| Crystal | System | Method | Remark | Result |
|---|---|---|---|---|
| amorphous In-Ga-Zn oxide (In:Ga:Zn = 3:2:1) | In atom (bonded to 6 O; 3.62 Å from the defect) (the lower in coupling of 2 such) at an O vacancy (charge 0; the missing O was bonded to 2 In and 1 Ga; nearest metals In at 1.7 Å, In at 1.9 Å, Ga at 2.6 Å, Ga at 3.1 Å and Ga at 3.4 Å) | HSE06 on r2SCAN geometries | such values missed their lab check, which had only other elements; a learned potential made the glass | quadrupole coupling C_Q of ¹¹⁵In -341 MHz |
| indium gallium oxide (amorphous, 3 In per 1 Ga) | In atom (bonded to 5 O; 2.54 Å from the defect) at interstitial H (charge +1; as a hydroxyl; nearest metals In at 2.5 Å, In at 2.7 Å, In at 2.9 Å, In at 3.2 Å and In at 3.3 Å) | LAK on r2SCAN geometries | such values missed their lab check, which had only other elements; a learned potential made the glass; the sign means little, as η is near 1 | quadrupole coupling C_Q of ¹¹⁵In 263 MHz |
| a-In–Ga–Zn–O with cation ratio In:Ga:Zn = 10:1:1 | In atom (bonded to 5 O; 3.66 Å from the defect) at an O vacancy (charge 0; the missing O was bonded to 3 In; nearest metals In at 2.1 Å, In at 2.2 Å, In at 2.8 Å, In at 3.6 Å and In at 3.6 Å) | LAK on r2SCAN geometries | such values missed their lab check, which had only other elements; a learned potential made the glass; it may ionize in a larger cell; includes a lasting rearrangement of the glass | quadrupole coupling C_Q of ¹¹⁵In -135 MHz |
| amorphous In-Ga-Zn oxide (In:Ga:Zn = 4:2:3) | In atom (with a share of the trapped electrons; neighbours O at 2.13, 2.18, 2.36, 2.38 and 2.58 Å; nearest metal In at 2.84 Å; 1.78 Å from the defect) at an O vacancy holding one H (charge -1; as H on metal; the missing O was bonded to 2 In and 1 Ga; nearest metals In at 1.8 Å, In at 1.8 Å, Ga at 2.1 Å, In at 3.1 Å and Ga at 3.2 Å) | LAK on r2SCAN geometries | such values missed their lab check, which had only other elements; a learned potential made the glass; it may ionize in a larger cell; metals trap two of the electrons, and in HSE06 such forms are almost never as stable as charge +1 | quadrupole coupling C_Q of ¹¹⁵In 234 MHz; field-gradient asymmetry η 0.59 |
| amorphous In-Zn oxide (In:Zn = 2:1) | In atom (bonded to 6 O at 2.12 to 2.23 Å), defect-free, quenched sample 6 | HSE06 on r2SCAN geometries | such values missed their lab check, which had only other elements; a learned potential made the glass | quadrupole coupling C_Q of ¹¹⁵In -117 MHz |
| indium gallium oxide (amorphous, 2 In per 1 Ga) | In atom (bonded to 6 O; 3.84 Å from the defect) at an O vacancy holding one H (charge -1; as H on metal; the missing O was bonded to 1 In and 2 Ga; nearest metals In at 1.5 Å, Ga at 2.1 Å, Ga at 2.1 Å, In at 3.2 Å and Ga at 3.4 Å) | r2SCAN meta-GGA | such values missed their lab check, which had only other elements; a learned potential made the glass; the structure isn't a minimum in HSE06; it may ionize in a larger cell; metals trap two of the electrons, and in HSE06 such forms are almost never as stable as charge +1 | quadrupole coupling C_Q of ¹¹⁵In 336 MHz; field-gradient asymmetry η 0.23 |
| amorphous In-Ga-Zn oxide (In:Ga:Zn = 3:1:1) | In atom (bonded to 5 O at 2.09 to 2.16 Å), defect-free, quenched sample 8 | r2SCAN meta-GGA | such values missed their lab check, which had only other elements; a learned potential made the glass | quadrupole coupling C_Q of ¹¹⁵In 234 MHz; field-gradient asymmetry η 0.19 |
| InGaZnO4 in the amorphous state | In atom (neighbours O at 2.08, 2.10, 2.12, 2.18 and 2.23 Å; nearest metal Ga at 2.98 Å; 2.53 Å from the defect) at an O vacancy (charge +2; the missing O was bonded to 1 In, 1 Ga and 2 Zn; nearest metals Zn at 1.9 Å, Ga at 2.0 Å, Zn at 2.4 Å, In at 2.5 Å and Ga at 3.2 Å) | HSE06 on r2SCAN geometries | such values missed their lab check, which had only other elements; a learned potential made the glass | quadrupole coupling C_Q of ¹¹⁵In 232 MHz; field-gradient asymmetry η 0.63 |
| indium gallium oxide (amorphous, 1 In per 2 Ga) | In atom (bonded to 6 O; 2.61 Å from the defect) at interstitial H (charge -1; as a hydroxyl; nearest metals Ga at 2.5 Å, In at 2.6 Å, Ga at 2.8 Å, In at 2.9 Å and Ga at 2.9 Å) | HSE06 on r2SCAN geometries | such values missed their lab check, which had only other elements; a learned potential made the glass; metals trap two of the electrons, and in HSE06 such forms are almost never as stable as charge +1; includes a lasting rearrangement of the glass; the sign means little, as η is near 1 | quadrupole coupling C_Q of ¹¹⁵In -139 MHz |
| a-In–Ga–Zn–O with cation ratio In:Ga:Zn = 4:1:1 | In atom (bonded to 6 O; 3.90 Å from the defect) at an O vacancy (charge 0; the missing O was bonded to 2 In and 1 Ga; nearest metals In at 1.3 Å, In at 1.9 Å, Ga at 2.6 Å, Zn at 3.1 Å and In at 3.9 Å) | r2SCAN meta-GGA | such values missed their lab check, which had only other elements; a learned potential made the glass | quadrupole coupling C_Q of ¹¹⁵In 200 MHz; field-gradient asymmetry η 0.38 |
| a-In–Ga–Zn–O with cation ratio In:Ga:Zn = 5:1:6 | In atom (bonded to 6 O; 3.68 Å from the defect) at an O vacancy holding two H (charge +2; as one H on metal and a hydroxyl; the missing O was bonded to 1 In and 2 Zn; nearest metals Zn at 1.9 Å, Zn at 2.0 Å, In at 2.2 Å, Zn at 2.7 Å and Zn at 3.1 Å) | LAK on r2SCAN geometries | such values missed their lab check, which had only other elements; a learned potential made the glass | quadrupole coupling C_Q of ¹¹⁵In -75 MHz |
| amorphous In-Zn oxide (In:Zn = 5:1) | In atom (bonded to 5 O; 3.45 Å from the defect) at interstitial H (charge -1; as H on metal; nearest metals Zn at 1.7 Å, In at 2.2 Å, In at 2.4 Å, Zn at 3.1 Å and In at 3.1 Å) | r2SCAN meta-GGA | such values missed their lab check, which had only other elements; a learned potential made the glass; usually not the lowest form at this charge; includes a lasting rearrangement of the glass | quadrupole coupling C_Q of ¹¹⁵In 187 MHz; field-gradient asymmetry η 0.38 |
| indium zinc oxide (amorphous, 1 In per 5 Zn) | In atom (bonded to 5 O at 2.13 to 2.23 Å), defect-free quenched configuration #4 | HSE06 on r2SCAN geometries | such values missed their lab check, which had only other elements; a learned potential made the glass; the sign means little, as η is near 1 | quadrupole coupling C_Q of ¹¹⁵In -136 MHz |
| indium zinc oxide (amorphous, 1 In per 1 Zn) | In atom (bonded to 5 O at 2.09 to 2.35 Å), defect-free quenched configuration #6 | r2SCAN meta-GGA | such values missed their lab check, which had only other elements; a learned potential made the glass | quadrupole coupling C_Q of ¹¹⁵In -130 MHz; field-gradient asymmetry η 0.80 |
| indium zinc oxide (amorphous, 1 In per 2 Zn) | In atom (bonded to 6 O at 2.08 to 2.61 Å), defect-free quenched configuration #3 | r2SCAN meta-GGA | such values missed their lab check, which had only other elements; a learned potential made the glass; the sign means little, as η is near 1 | quadrupole coupling C_Q of ¹¹⁵In 134 MHz; field-gradient asymmetry η 0.94 |
| In2O3 in the amorphous state | In atom (bonded to 5 O; 2.94 Å from the defect) at an O vacancy holding two H (charge 0; as two H on metals; the missing O was bonded to 4 In; nearest metals In at 2.1 Å, In at 2.2 Å, In at 2.4 Å, In at 2.9 Å and In at 3.9 Å) | HSE06 on r2SCAN geometries | such values missed their lab check, which had only other elements; a learned potential made the glass | quadrupole coupling C_Q of ¹¹⁵In 271 MHz |